Computed values

formula & system & method & remark & result \\
\hline
grain-boundary diffusion of N along the (10-12)[1-210] symmetric tilt boundary of hcp Ru & - & RPBE & the same calculation in r2SCAN missed its lab check & activation energy for migration of interstitial N along [1-210] 0.68 eV; activation energy for migration of interstitial N along [10-1-1] 1.76 eV \\
N diffusion along the Σ7 (321)[-111] symmetric tilt grain boundary in bcc Mo & - & r2SCAN & this method missed its lab check & activation energy for migration of interstitial N along [-111] 0.44 eV; activation energy for migration of interstitial N along [1-45] 2.16 eV \\
N diffusion along the coincidence interface of Mo(110) with Ru(0001) & near-coincidence match 15:16, rotated through 24.7°, Ru layer strained in plane by 3% and 0.9% & RPBE & the same calculation in r2SCAN missed its lab check; an idealized interface & activation energy for migration of interstitial N along [-111] 1.18 eV; activation energy for migration of interstitial N along [1-12] 1.18 eV \\
N diffusion along the coherent interface of Rh(111) with Ru(0001) & near-coincidence match 1:1, rotated through 0°, Ru layer strained in plane by -0.6% and -0.6% & r2SCAN & this method missed its lab check; an idealized interface & activation energy for migration of interstitial N along [-101] 1.23 eV; activation energy for migration of interstitial N along [1-21] 1.23 eV \\